Simulation summary

Pt3Cu4 (space group R3m), -1% biaxial strain in the (0001) plane | MEAM (force field) | mean atomic volume: 13 Å³ per atom